When Ca2Ag7 (space group No. 63) is calculated with DFT-r2SCAN, the ρ × λ (worst axis) is 18.6 ×10⁻¹⁶ Ω m². We ran DFT-r2SCAN on LiSr2Ge3 (space group No. 69) and found that its ρ × λ (worst axis) is 157 ×10⁻¹⁶ Ω m². We ran DFT-r2SCAN on Fe5CoIr6 (space group No. 12) and found that its ρ × λ (worst axis) is 13.2 ×10⁻¹⁶ Ω m² and its spin polarization P of the electric current is -21 %. When LaRhZnSi2 (space group No. 119) is calculated with DFT-r2SCAN, the ρ × λ (worst axis) is 18.8 ×10⁻¹⁶ Ω m².